With r2SCAN, we obtain for an iron interstitial (Fe_i) in Fe7Co (space group Im-3m) (remark: with the framework broken) a Fe binding energy (one added atom) of -5.01 eV.
Calculations on an iron interstitial (Fe_i) in ordered InAs0.75P0.25 (space group Pmm2) with r2SCAN+rVV10 (remark: may include the filling of a band) yield a Fe binding energy (one added atom) of -2.68 eV.
With r2SCAN, we obtain for an iron interstitial (Fe_i) in Ca2Pd9As3 (space group C2/c) (remark: with the framework broken) a Fe binding energy (one added atom) of -1.06 eV.
With r2SCAN, we obtain for an iron interstitial (Fe_i) in ThUCu4Si4 (space group P4/mmm) a Fe binding energy (one added atom) of -1.24 eV, a volume change on inserting one Fe atom of 9.5 Å3 and a total magnetic moment of the cell with one extra Fe atom relative to the pristine cell of 1.94 Bohr magnetons.